First-principles data

Calculations on a Ga atom (bonded to 4 O at 1.81 to 1.84 Å) in amorphous InGaO_x (In/Ga = 1/2) (no defects, quench #8) with HSE06 on r2SCAN geometries (remark: such values missed their lab check; a learned potential made the glass) yield a ⁷¹Ga quadrupolar coupling constant C_Q of -10.4 MHz.
With r2SCAN+rVV10, we obtain for GaN(0001) with 3.8 × 10¹⁴ HF/cm² adsorbed on an initial termination of 75% Ga–OH and 25% Ga–H<sub>2</sub>O (cell area 1.05 nm²) (remark: a rebuilt layer, which a real surface needn't reach; the polar slab has an unscreened field; the starting surface has a lower form) an avg. Bader partial charge, added H on 1 N of 0.38 e and an average H–N distance for added H with 1 bonded N neighbours of 1.020 Å.
With rev-vdW-DF2, we obtain for the band of the twist of SiH2 bonded to two O (mixed with the bend of OH bonded to two Zn; one mode per cell) at the reacting site after the step O-H* + O-SiH3* → (O)2SiH2* + H2 (earlier: SiH3(NiPr2) binds at O-H and loses NiPr2 as HNiPr2) on OH-terminated amorphous InGaZnO<sub>4</sub> (6.9 OH nm⁻²) (simulation cell of 1.2 nm²) (remark: not checked against measurements; one small patch, and a learned potential made the glass; the product may have lower forms) an infrared intensity I<sub>⊥</sub> (per cell, field perpendicular to the surface plane) of 0.2 km/mol.
With DD-r2SCAN, we obtain for the Si self-interstitial in beta-silicon carbide (N↑ − N↓ equivalent to 0 μB at q = +4 and 1 μB at q = +3) (remark: such values missed their lab check) a luminescence band width at 0 K for capture of an electron by the defect with charge +4 of 0.27 eV and an emission bandwidth at 0 K for hole capture by a center of charge +3 of 0.31 eV.
With harmonic transition-state theory on r2SCAN+rVV10//rev-vdW-DF2, we obtain for the transfer of one oxygen atom from HCOOH* to the surface, leaving CHOH*, on Ru(10-15) initially covered with 1.8 Cp rings/nm² (A = 1.69 nm²) (remark: the same calculation in rev-vdW-DF2 missed its lab check on clean surfaces' barriers; any barrier to entering the layer is left out) a log10 of the reactive sticking coefficient at 300 °C, neglecting site blocking by the layer of 0.0.
Calculations on C on Si's site next to Ti on Si's site in β-Si3N4 (space group P63/m) (charge -1, spin 1/2, about Cs symmetry, nucleus: Ti with 5 N at 1.93 to 2.42 Å, part of the defect and with the most spin) with r2SCAN on HSE06 geometries yield a Voronoi atomic spin population ρ of 0.842 electrons.
Calculations on the reaction Rh(CH2CHCHCH2)(Cp)* + H* → Rh(CH2CHCHCH2)* + CpH* on Rh(111) precovered with 12.7 H per nm² (A = 1.57 nm²) with harmonic transition-state theory on rev-vdW-DF2 (remark: this method missed its lab check on clean surfaces' barriers; an adsorbate's ring lies on the surface, and has nearly left its metal; an adsorbed state may be short-lived; the barrier may be too low, as DFT didn't follow the whole path; may be too fast, as any rise to the separated fragments isn't counted) yield a log10 k<sub>fwd</sub> (s⁻¹ per site, unit coverages) at 200 °C of 5.4, a log10 k<sub>fwd</sub> (s⁻¹ per site, unit coverages) at 300 °C of 6.8 and a log10 k<sub>fwd</sub> (s⁻¹ per site, unit coverages) at 400 °C of 7.7.
Calculations on an ordered monolayer of the aminosilane C15H36N2Si (O-H* + R-SiMe2(NMe2) → O-SiMe2R* + HNMe2, R = 11-aminoundecyl) on OH-terminated α-quartz SiO<sub>2</sub>(0001) with 9.7 geminal OH groups per nm² (2.44 molecules/nm², 2 per cell) with rev-vdW-DF2 (remark: this kind of calculation missed its lab check) yield a SAM thickness (uncoated surface's top atom to molecules' top atom, H atoms excluded) of 10.2 Å.
With r2SCAN+rVV10//rev-vdW-DF2, we obtain for Ni(iPr-amd) adsorbed on Al-terminated Ni2Al3(10-11) (iPr-amd: N,N'-diisopropylacetamidinate) (remark: the same calculation in rev-vdW-DF2 missed its lab check) a formation energy referenced to solid Ni and gas-phase CH<sub>4</sub>, NH<sub>3</sub> and H<sub>2</sub> of 5.24 eV.
With rev-vdW-DF2, we obtain for an antiparallel bilayer of CdI<sub>2</sub>-type PbBr<sub>2</sub> sliding from AbC AcB to AbC BaC stacking (sites labeled bottom to top, uppercase for anions and lowercase for cations) (remark: not checked against measurements) a lattice parameter fixed to that of the isolated monolayer of 4.374 Å, a change in the electrostatic potential rise from the vacuum below to the vacuum above of 48.5 mV, a half the magnitude of the change in 2D out-of-plane polarization on switching of 0.215 pC/m, a single-layer 2D elastic constant C<sub>11</sub> of 15.7 N/m and a single-layer 2D elastic constant C<sub>12</sub> of 4.1 N/m.
Calculations on a Zn atom (neighbours O at 1.96, 2.07, 2.14 and 2.16 Å; H at 1.82 Å; nearest metal Zn at 2.96 Å; 1.82 Å from the defect) at two interstitial H from a split H2 (charge 0; as one H on metal and a hydroxyl; the metals nearest to either H are Zn at 1.8 Å, In at 2.0 Å, Zn at 2.5 Å, In at 2.6 Å and In at 2.6 Å) in amorphous InZnO_x (In/Zn = 2/1) with r2SCAN ΔSCF (remark: not checked against measurements; a learned potential made the glass) yield a Zn 2p core-level binding energy shift relative to the Zn average in the defect-free film of 0.11 eV.
With TASK on r2SCAN+rVV10 geometries, we obtain for 2H-MoS2 (P63/mmc) with Os on 4.17% of the Mo sites (7.7×10²⁰ cm⁻³) (bulk layered crystal, periodic array of neutral dopants, at the undoped r2SCAN+rVV10 lattice, site symmetry mm2, no spin-orbit coupling) (remark: not checked against measurements) a calculated mean energy of the lowest impurity band in the gap above the valence band edge of 0.43 eV, a calculated lower edge of the lowest in-gap impurity band relative to the VBM of 0.29 eV, a calculated top of the lowest impurity band in the gap above the valence band edge of 0.50 eV, a filling of the lowest impurity band in the gap of 100 %, a percentage of the lowest impurity band in the gap residing on Os of 25 % and a weight on Os neighbor sites of the lowest-lying impurity band in the gap of 12 %.